DFT results

a-InGaZnO4 (low density, 4.75 g/cc), Ga atom (bonded to 5 O at 1.86 to 2.17 Å), defect-free quenched configuration #7 by r²SCAN (remark: such values missed their lab check; a learned potential made the glass) => quadrupole coupling C_Q of ⁷¹Ga 14.1 MHz, field-gradient asymmetry η 0.69